DFT results

orthorhombic Ba3P4 (110) with a rhombohedral PtCoO2 (01-12) overlayer | r2SCAN+rVV10 | shortest distance across 2.32 Å
I4/mmm VNi3(101) on F-43m InAs(110) | r2SCAN+rVV10 | shortest distance across 2.34 Å | interface dipole 0.317 eV
P-421c Pd4S(100) on Fm-3m CaO(100) | r2SCAN+rVV10 | shortest distance across 2.13 Å | interface dipole 2.16 eV
P6/mmm YGa2(0001) on I-42m Zr3GeO8(001) | r2SCAN+rVV10 | shortest distance across 2.15 Å | interface dipole -0.177 eV
orthorhombic Rb2ZnCl4 (001) with a tetragonal HfSiS (001) overlayer | r2SCAN+rVV10 | shortest distance across 2.94 Å | interface dipole 1.24 eV
tetragonal ZnGa2Te4 (100) with a cubic Al (100) overlayer | r2SCAN+rVV10 | shortest distance across 2.55 Å | interface dipole -0.562 eV
cubic ZnAl2O4 (100) with an orthorhombic SrHfO3 (010) overlayer, fit 2 | r2SCAN+rVV10 | shortest distance across 1.80 Å | interface dipole -0.986 eV
P63/mmc Tc(0001) on P21/c La2SiO5(010) | r2SCAN+rVV10 | shortest distance across 2.06 Å | interface dipole 1.89 eV
Cmcm NiB(110) on Pmc21 AlInN2(100) [wurtzite (11-20)] | r2SCAN+rVV10 | shortest distance across 1.47 Å | interface dipole 0.393 eV
hexagonal CuAlO2 (10-10) with a tetragonal Pt2Si (100) overlayer | r2SCAN+rVV10 | shortest distance across 1.80 Å | interface dipole 0.800 eV
cubic Ag3PO4 (110) with a cubic Pb (110) overlayer | r2SCAN+rVV10 | shortest distance across 2.49 Å | interface dipole -0.945 eV
orthorhombic Sr3Sn2O7 (100) with a cubic Au (100) overlayer | r2SCAN+rVV10 | shortest distance across 2.49 Å | interface dipole 2.34 eV
cubic ZnGa2O4 (110) with a cubic Nb (110) overlayer | r2SCAN+rVV10 | shortest distance across 2.09 Å | interface dipole -0.0431 eV
orthorhombic SiSe2 (010) with a cubic Al (100) overlayer | r2SCAN+rVV10 | shortest distance across 3.32 Å | interface dipole 0.194 eV
orthorhombic MgB4 (001) with a hexagonal LaBr3 (10-10) overlayer | r2SCAN+rVV10 | shortest distance across 2.49 Å | interface dipole 0.314 eV
Im-3m Mo(110) on Cmc21 Gd3GaO6(110) | r2SCAN+rVV10 | shortest distance across 2.07 Å | interface dipole 2.14 eV